Computed values

HSE06 ΔSCF on r²SCAN+rVV10 geometries gives an O atom (in C5HF6O2, which has no bond to the surface; bonded to C; accepting an H bond from N; one of 2 alike) of reacted hexafluoroacetylacetone (enol) (split into C5HF6O2 (with no bond to the surface) and H (on N)) on GaN(0001) surface with 3/4 of the topmost Ga atoms terminated by NH$_{2}$ and the remaining 1/4 by NH$_{3}$ (coverage = 0.95/nm2) (remark: not checked against measurements; the slab has an unscreened polarization field; other products may be lower) a core-level O 1s binding-energy shift (relative to O bonded to C in gaseous Hhfac) of -3.72 eV. r²SCAN ΔSCF gives an O atom (of a hydroxyl; neighbours Ga at 1.90 Å (which has 4 O), Ga at 1.95 Å (5 O); H at 1.002 Å; 1.0 Å from the defect) at interstitial H (charge +1; as a hydroxyl; nearest metals Ga at 2.2 Å, Ga at 2.4 Å, Ga at 2.5 Å, In at 2.9 Å and Ga at 3.3 Å) in a-In-Ga-O (cation ratio In:Ga = 1:2) (remark: a learned potential made the glass; without the cell's charged background, about 0.2 eV higher per unit of positive charge) a core-level O 1s binding-energy shift (relative to its element's mean in the defect-free film) of 1.45 eV.